Simulation summary

Within HSE06, Mg on Ga's site in Mg2GaSbN4 [Pmn21] (remark: further charges may be stable) is found to have a transition level above valence band (0/-1) of 0.55 eV and a transition level below conduction band (0/-1) of 2.09 eV.
O-site N in antiperovskite Sr3GeO [Pnma, orthorhombic] was studied in r2SCAN+rVV10 with HSE06 band edges (remark: Its formation energy is below zero at every Fermi level, so either the crystal takes up this defect in bulk, or a competing phase that would limit it isn't listed), where its transition level above valence band (0/-1) equals 0.01 eV and its transition level below conduction band (0/-1) equals 0.73 eV.